Within RPBE//r2SCAN+rVV10, an originally bare a-Al₂O₃ slab with 2.7 S atoms/nm² substituted on O sites (1.11 nm² cell) (remark: a rebuilt layer, which a real surface needn't reach; one patch of a glass that a learned potential made) is found to have a shift of the vacuum level from the unmodified surface (against the potential deep in the slab) of 0.57 eV.

Within HSE06//r2SCAN+rVV10, initially bare Ge(100), with buckled dimers (p(2×2)), after adsorbing 7.8 Cl per nm² (1.28 nm² cell) (remark: a rebuilt layer, which a real surface needn't reach; r2SCAN+rVV10 missed its lab check on level shifts) is found to have a shift of the vacuum level from the unmodified surface (against the potential deep in the slab) of 1.49 eV.

Within r2SCAN+rVV10, GaN(101̄0):NH₂,H (one NH₂ per top Ga, one H per top N) + 1.0 HF nm⁻² (0.99 nm² cell) is found to have a shift of the vacuum level from the unmodified surface (against the potential deep in the slab) of 0.29 eV.